{"formula": "gas-phase abstraction Ru(dmbd)(CO)3 + CH3 → Ru(CH3C(CH2)C(CH2)CH2)(CO)3 + CH4", "case": "dmbd: 2,3-dimethylbutadiene", "xc": "transition-state theory with Eckart tunneling on r2SCAN-D4//ωB97X-D3(BJ)", "remark": "not checked against measurements", "log10 k at 100 °C (high-pressure limit, k in cm³ molecule⁻¹ s⁻¹)": -16.6, "log10 k at 200 °C (high-pressure limit, k in cm³ molecule⁻¹ s⁻¹)": -16.0, "log10 k at 300 °C (high-pressure limit, k in cm³ molecule⁻¹ s⁻¹)": -15.6, "log10 k at 400 °C (high-pressure limit, k in cm³ molecule⁻¹ s⁻¹)": -15.2}
{"formula": "gas-phase reaction HfI4 + SiH(OSiH3)3 → Hf(Si(OSiH3)3)I3 + HI", "case": "second reactant: a molecular model of a hydride; surface modeled: silica", "xc": "transition-state theory with Eckart tunneling on r2SCAN-D4//ωB97X-D3(BJ)", "remark": "not checked against measurements; another of the model's groups binds in the highest saddle, which may lie too low", "log10 k at 100 °C (high-pressure limit, k in cm³ molecule⁻¹ s⁻¹)": -42.3, "log10 k at 200 °C (high-pressure limit, k in cm³ molecule⁻¹ s⁻¹)": -36.6, "log10 k at 300 °C (high-pressure limit, k in cm³ molecule⁻¹ s⁻¹)": -32.9, "log10 k at 400 °C (high-pressure limit, k in cm³ molecule⁻¹ s⁻¹)": -30.2}
{"formula": "homogeneous gas-phase silylation step ZrCl4 + SiHCl3 → Zr(SiCl3)Cl3 + HCl", "xc": "transition-state theory with Eckart tunneling on ωB97M-V//ωB97X-D3(BJ)", "remark": "not checked against measurements", "log10 k at 100 °C (high-pressure limit, k in cm³ molecule⁻¹ s⁻¹)": -42.1, "log10 k at 200 °C (high-pressure limit, k in cm³ molecule⁻¹ s⁻¹)": -36.2, "log10 k at 300 °C (high-pressure limit, k in cm³ molecule⁻¹ s⁻¹)": -32.4, "log10 k at 400 °C (high-pressure limit, k in cm³ molecule⁻¹ s⁻¹)": -29.7}
{"formula": "the gas-phase reaction Si(CH3)2(N(CH3)2)2 + SiF(OH)(OSiH3)2 → Si(CH3)2(N(CH3)2)(OSiF(OSiH3)2) + HN(CH3)2", "case": "second reactant: a molecular model of a silanol beside a fluoride; surface modeled: silica", "xc": "transition-state theory with Eckart tunneling on r2SCAN-D4//ωB97X-D3(BJ)", "remark": "not checked against measurements; part of the path wasn't followed, so the barrier may be higher", "log10 k at 100 °C (high-pressure limit, k in cm³ molecule⁻¹ s⁻¹)": -21.4, "log10 k at 200 °C (high-pressure limit, k in cm³ molecule⁻¹ s⁻¹)": -20.8, "log10 k at 300 °C (high-pressure limit, k in cm³ molecule⁻¹ s⁻¹)": -20.3, "log10 k at 400 °C (high-pressure limit, k in cm³ molecule⁻¹ s⁻¹)": -20.0}
{"formula": "the gas-phase silylation MoO2Br2 + SiH4 → MoO2(SiH3)Br + HBr", "xc": "transition-state theory with Eckart tunneling on r2SCAN-D4//ωB97X-D3(BJ)", "remark": "not checked against measurements", "log10 k at 100 °C (high-pressure limit, k in cm³ molecule⁻¹ s⁻¹)": -34.8, "log10 k at 200 °C (high-pressure limit, k in cm³ molecule⁻¹ s⁻¹)": -30.0, "log10 k at 300 °C (high-pressure limit, k in cm³ molecule⁻¹ s⁻¹)": -26.9, "log10 k at 400 °C (high-pressure limit, k in cm³ molecule⁻¹ s⁻¹)": -24.7}
{"formula": "gas-phase ligand exchange Pt(MeCp)(CH3)3 + AlH3 → PtH(MeCp)(CH3)2 + AlH2(CH3)", "xc": "transition-state theory with Eckart tunneling on r2SCAN-D4//ωB97X-D3(BJ)", "remark": "not checked against measurements", "log10 k at 100 °C (high-pressure limit, k in cm³ molecule⁻¹ s⁻¹)": -17.9, "log10 k at 200 °C (high-pressure limit, k in cm³ molecule⁻¹ s⁻¹)": -17.2, "log10 k at 300 °C (high-pressure limit, k in cm³ molecule⁻¹ s⁻¹)": -16.7, "log10 k at 400 °C (high-pressure limit, k in cm³ molecule⁻¹ s⁻¹)": -16.3}
{"formula": "gas-phase reaction Ru(cyclo[CHCHCHCHN])(EtCp) + SiH(NH2)3 → RuH(cyclo[CHCHCHCHN]) + Si(NH2)3(cyclo[C(CH2CH3)CHCHCHCH])", "case": "second reactant: a molecular model of a hydride on nitride; surface modeled: silicon nitride", "xc": "transition-state theory with Eckart tunneling on r2SCAN-D4//ωB97X-D3(BJ)", "remark": "not checked against measurements; in ωB97M-V at 300 °C it's limited by the products' separation, so only an upper bound; another of the model's groups binds in the highest saddle, which may lie too low", "log10 k at 100 °C (high-pressure limit, k in cm³ molecule⁻¹ s⁻¹)": -56.5, "log10 k at 200 °C (high-pressure limit, k in cm³ molecule⁻¹ s⁻¹)": -46.2, "log10 k at 300 °C (high-pressure limit, k in cm³ molecule⁻¹ s⁻¹)": -39.5, "log10 k at 400 °C (high-pressure limit, k in cm³ molecule⁻¹ s⁻¹)": -34.8}
{"formula": "bimolecular oxidative-addition reaction between PtCl2(CO)(g) and HCl(g) producing PtHCl3(CO)(g)", "xc": "transition-state theory with Eckart tunneling on r2SCAN-D4//ωB97X-D3(BJ)", "remark": "the same calculation in ωB97M-V missed its lab check on rates; may be far slower at low pressure", "log10 k at 100 °C (high-pressure limit, k in cm³ molecule⁻¹ s⁻¹)": -12.9, "log10 k at 200 °C (high-pressure limit, k in cm³ molecule⁻¹ s⁻¹)": -12.9, "log10 k at 300 °C (high-pressure limit, k in cm³ molecule⁻¹ s⁻¹)": -12.9, "log10 k at 400 °C (high-pressure limit, k in cm³ molecule⁻¹ s⁻¹)": -12.9}
{"formula": "gas-phase abstraction reaction of ZnCl2 with CH3 to give ZnCl and CH3Cl", "xc": "transition-state theory with Eckart tunneling on PBE0-D3(BJ)//ωB97X-D3(BJ)", "log10 k at 100 °C (high-pressure limit, k in cm³ molecule⁻¹ s⁻¹)": -22.7, "log10 k at 200 °C (high-pressure limit, k in cm³ molecule⁻¹ s⁻¹)": -20.3, "log10 k at 300 °C (high-pressure limit, k in cm³ molecule⁻¹ s⁻¹)": -18.7, "log10 k at 400 °C (high-pressure limit, k in cm³ molecule⁻¹ s⁻¹)": -17.6}
{"formula": "the gas-phase reaction HF + SiH(OSiH3)3 → H2 + SiF(OSiH3)3", "case": "second reactant: a molecular model of a hydride; surface modeled: silica", "xc": "transition-state theory with Eckart tunneling on r2SCAN-D4//ωB97X-D3(BJ)", "remark": "not checked against measurements", "log10 k at 100 °C (high-pressure limit, k in cm³ molecule⁻¹ s⁻¹)": -26.3, "log10 k at 200 °C (high-pressure limit, k in cm³ molecule⁻¹ s⁻¹)": -23.5, "log10 k at 300 °C (high-pressure limit, k in cm³ molecule⁻¹ s⁻¹)": -21.6, "log10 k at 400 °C (high-pressure limit, k in cm³ molecule⁻¹ s⁻¹)": -20.3}
{"formula": "the gas-phase abstraction GaF3 + CH3 → GaF2 + CH3F", "xc": "transition-state theory with Eckart tunneling on PBE0-D3(BJ)//ωB97X-D3(BJ)", "log10 k at 100 °C (high-pressure limit, k in cm³ molecule⁻¹ s⁻¹)": -24.9, "log10 k at 200 °C (high-pressure limit, k in cm³ molecule⁻¹ s⁻¹)": -22.2, "log10 k at 300 °C (high-pressure limit, k in cm³ molecule⁻¹ s⁻¹)": -20.4, "log10 k at 400 °C (high-pressure limit, k in cm³ molecule⁻¹ s⁻¹)": -19.1}
{"formula": "gas-phase reaction Hf(CH3O)(MeCp)2(CH3) + B(OH)(OSiH3)2 → Hf(OB(OSiH3)2)(CH3O)(MeCp)(CH3) + MeCpH", "case": "second reactant: a molecular model of boron's hydroxyl; surface modeled: silica; MeCpH: 1-methylcyclopentadiene", "xc": "transition-state theory with Eckart tunneling on ωB97M-V//ωB97X-D3(BJ)", "remark": "not checked against measurements; part of the path wasn't followed, so the barrier may be higher", "log10 k at 100 °C (high-pressure limit, k in cm³ molecule⁻¹ s⁻¹)": -25.6, "log10 k at 200 °C (high-pressure limit, k in cm³ molecule⁻¹ s⁻¹)": -23.8, "log10 k at 300 °C (high-pressure limit, k in cm³ molecule⁻¹ s⁻¹)": -22.6, "log10 k at 400 °C (high-pressure limit, k in cm³ molecule⁻¹ s⁻¹)": -21.7}